First-principles data

BaCaTi₂O₆ (barium calcium titanium oxide) [I-42m, #121], +2.4% isotropic strain within the (100) plane / rigid-ion Morse (force field) (remark: doubtful) / atomic volume: 12.6 Å3/atom